Calculated properties

When the (11-20) surface of CdIn4Sb4S (R3m) (6.8 Å film) is calculated with DFT (r2SCAN), the calculated smallest direct gap is 0.861 eV.

When FrNa2Li2CuP2 (C2/m) is calculated with BEEF-vdW, the electron band mass is 0.27 m0.

We ran hybrid DFT (HSE06) on the Fe_Ag defect in silver aluminium oxide (P63/mmc) (substituted fraction x = 1/8) and found that its net spin magnetisation per cell is 3 μ_B.

When a (110) slab of TiNbMoAl (P4mm) (4.6-Å-thick slab) is calculated with hybrid DFT (HSE06), the DOS within ~0.2 eV of EF is 0.741 states/eV per atom.